| crystal | system | method | remark | result |
|---|---|---|---|---|
| tetragonal (P42/nmc) phase of ZrO₂ doped with Ba on 6.25% of cation sites, with 3.12% of the O sites vacant for charge compensation | stress-free, Zr₃₀Ba₂O₆₂ SQS supercell, one configuration | HSE06 on r²SCAN+rVV10 geometries | not checked against measurements; the tetragonal cell is distorted, and is tetragonal only on average | calculated Eg (counting any defect levels) 5.32 eV |
| rutile-based superlattice of TiO₂ and ZrO₂ layered parallel to the (110) plane | alternating 2 and 2 cation layers, stress-free, space group P1̄ | DFT (LDA) | not checked against measurements | calculated Eg 2.31 eV |